[rev-vdW-DF2] CH2CH2OH* on O-precovered Ru(0001), 9.8 O nm⁻², A = 1.02 nm²: minimum adsorbate–surface C–Ru distance = 2.17 angstrom, minimum adsorbate–surface O–Ru distance = 2.17 angstrom, C-H bond length of the adsorbed species = 1.10 angstrom, C–C bond length in the adsorbate = 1.50 angstrom, C-O bond length of the adsorbed species = 1.48 angstrom, O-H bond length of the adsorbed species = 0.98 angstrom